First-principles data

the reaction SiCH3* → CH3* + Si* on Ru(0001) / harmonic transition-state theory on r2SCAN+rVV10//rev-vdW-DF2 (remark: the same calculation in rev-vdW-DF2 missed its lab check on barriers) / log10 of the rate constant of the forward reaction in s⁻¹ at 200 °C 0.6 / log10 of the rate constant of the forward reaction in s⁻¹ at 300 °C 2.6 / log10 of the rate constant of the forward reaction in s⁻¹ at 400 °C 4.0 / log10(k_rev/s⁻¹) at 300 °C, per site at unit coverages 5.5